First-principles data

w-AlN, vacancy–Ga defect pair (V_Al–Ga_Al), charge 0, spin 3/2, about Cs symmetry, nucleus: N with 3 Al at 1.86 to 1.88 Å, with the most spin, mean of 2 alike | r2SCAN on HSE06 geometries (remark: in a test radical the isotropic part was over 25% off the all-electron value) | isotropic part of the nitrogen-14 hyperfine tensor 16.5 MHz | dipolar hyperfine coupling T of ¹⁴N (A∥ = A_iso + 2T) 10.6 MHz